| formula | symmetry | functional | rigidity modulus [GPa] | modulus of elasticity in tension [GPa] |
|---|---|---|---|---|
| AlSi$_{3}$C$_{3}$N | R3m | DFT (r2SCAN) | 177 | 419 |
| NbCaO$_{2}$N | Pmc2$_{1}$ | DFT (r2SCAN) | 91 | 227 |
| Rb$_{2}$GeF$_{6}$ | P4/mmm | DFT (r2SCAN) | 17 | 43 |
| cadmium aluminum tin arsenide CdAl$_{2}$SnAs$_{4}$ | I$\bar{4}$2m | r2SCAN+rVV10 | 34 | 87 |
| Ti-Mn-In-Ga compound Ti$_{4}$MnInGa$_{2}$ | Pmmm | DFT (r2SCAN) | 51.4 | 132 |
| titanium manganese antimonide Ti$_{3}$Mn$_{4}$Sb | Im$\bar{3}$m | DFT (r2SCAN) | 28 | 71 |
| barium iron ruthenium germanide BaFeRuGe$_{2}$ | I$\bar{4}$m2 | DFT (r2SCAN) | 32 | 83 |
| Rb$_{2}$B$_{4}$O$_{7}$ | P$\bar{1}$ | DFT (r2SCAN) | 24 | 61 |
| Mn-Ni-Zn compound Mn$_{2}$NiZn | Fm$\bar{3}$m | DFT (r2SCAN) | 56 | 146 |
| TiIn$_{12}$Fe$_{7}$Cu$_{4}$O$_{33}$ | P$\bar{6}$ | r2SCAN+U | 55 | 151 |
| copper aluminum fluoride Cu$_{5}$Al$_{3}$F$_{24}$ | P2/m | r2SCAN+U | 48 | 118 |
| ZnCu$_{2}$GeTe$_{3}$S | Cm | r2SCAN+rVV10 | 28 | 74 |